Computed values

Q: What does LDA give for monoclinic MnVAlB$_2$ (C2/m) (remark: doubtful: it includes the strain energy of another functional's geometry)?
A: The E$_{mix}$ (ref. Mn$_2$AlB$_2$ and V$_2$AlB$_2$, both Cmmm) is -30.02 meV/atom.